DFT results

Compound; Case; Functional; Remark; Initial-state Zn 1s core-level shift (CLS) from the mean Zn binding energy in the defect-free film [eV]; Zn 1s binding energy shift without final-state effects, relative to the same atom in the absence of the defect [eV]
amorphous In-Ga-Zn oxide (In:Ga:Zn = 1:3:6); "Zn atom (bonded to 4 O; to 5 O without the defect; 3.94 Å from the defect) at interstitial H (charge -1; as H on metal; nearest metals Zn at 1.7 Å, In at 1.8 Å, In at 2.7 Å, Zn at 3.3 Å and In at 3.4 Å)"; DFT (r2SCAN); "not checked against measurements; a learned potential made the glass; usually not the lowest form at this charge; without the cell's charged background, about 0.2 eV higher per unit of positive charge; with the core hole its sign may differ"; -0.54; -0.14
amorphous mixed oxide of indium, gallium and zinc in the atomic proportions 1:1:2; "Zn atom (bonded to 4 O; 3.60 Å from the defect) at an O vacancy holding two H (charge +2; as one H on metal and a hydroxyl; the missing O was bonded to 2 In and 2 Zn; nearest metals In at 2.0 Å, Zn at 2.5 Å, In at 2.8 Å, Zn at 3.1 Å and Zn at 3.5 Å)"; DFT (r2SCAN); "not checked against measurements; a learned potential made the glass; without the cell's charged background, about 0.2 eV higher per unit of positive charge; with the core hole its sign may differ"; 0.52; 0.41
a-InGaZnO4 model prepared by cooling at 3 K/ps; "Zn atom (bonded to 4 O; 3.36 Å from the defect) at an O vacancy holding two H (charge +2; as one H on metal and a hydroxyl; the missing O was bonded to 2 In and 1 Zn; nearest metals In at 2.1 Å, Zn at 2.1 Å, In at 2.2 Å, Ga at 2.9 Å and Zn at 3.4 Å)"; DFT (r2SCAN); "not checked against measurements; a learned potential made the glass; without the cell's charged background, about 0.2 eV higher per unit of positive charge; with the core hole its sign may differ"; 0.50; 0.14
amorphous mixed oxide of indium, gallium and zinc in the atomic proportions 3:1:2; "Zn atom (bonded to 4 O; 3.54 Å from the defect) at interstitial H (charge -1; as H on metal; nearest metals In at 1.8 Å, Ga at 2.2 Å, Zn at 2.3 Å, In at 3.1 Å and In at 3.3 Å)"; DFT (r2SCAN); "not checked against measurements; a learned potential made the glass; usually not the lowest form at this charge; without the cell's charged background, about 0.2 eV higher per unit of positive charge; with the core hole its sign may differ"; -0.28; -0.09
indium zinc oxide (amorphous, 1 In per 3 Zn); "Zn atom (bonded to 4 O; 3.58 Å from the defect) at interstitial H (charge -1; as a hydroxyl; nearest metals Zn at 2.4 Å, In at 2.5 Å, Zn at 2.6 Å, In at 2.6 Å and Zn at 2.8 Å)"; DFT (r2SCAN); "not checked against measurements; a learned potential made the glass; metals trap two of the electrons, and in HSE06 such forms are almost never as stable as charge +1; includes a lasting rearrangement of the glass; without the cell's charged background, about 0.2 eV higher per unit of positive charge; with the core hole its sign may differ"; 0.22; 0.03
gallium zinc oxide (amorphous, 1 Ga per 5 Zn); "Zn atom (bonded to 3 O and 1 H; to 3 O without the defect; 1.78 Å from the defect) at interstitial H (charge -1; as H on metal; nearest metals Zn at 1.6 Å, Zn at 1.8 Å, Zn at 1.9 Å, Zn at 3.3 Å and Zn at 3.4 Å)"; DFT (r2SCAN); "not checked against measurements; a learned potential made the glass; usually not the lowest form at this charge; without the cell's charged background, about 0.2 eV higher per unit of positive charge; with the core hole its sign may differ"; 0.53; -0.58
amorphous mixed oxide of indium, gallium and zinc in the atomic proportions 1:1:4; "Zn atom (bonded to 4 O; 3.45 Å from the defect) at an O vacancy (charge 0; the missing O was bonded to 2 In and 2 Zn; nearest metals In at 1.8 Å, In at 2.2 Å, Zn at 2.4 Å, Zn at 3.0 Å and Zn at 3.4 Å)"; DFT (r2SCAN); "not checked against measurements; a learned potential made the glass; it may ionize in a larger cell; with the core hole its sign may differ"; -0.45; 0.02
amorphous In-Ga-Zn oxide (In:Ga:Zn = 1:3:2); "Zn atom (bonded to 4 O; 3.38 Å from the defect) at interstitial H (charge -1; as a hydroxyl; nearest metals Ga at 2.4 Å, In at 2.7 Å, In at 2.8 Å, Ga at 3.1 Å and Zn at 3.4 Å)"; DFT (r2SCAN); "not checked against measurements; a learned potential made the glass; metals trap two of the electrons, and in HSE06 such forms are almost never as stable as charge +1; without the cell's charged background, about 0.2 eV higher per unit of positive charge; with the core hole its sign may differ"; 0.17; 0.15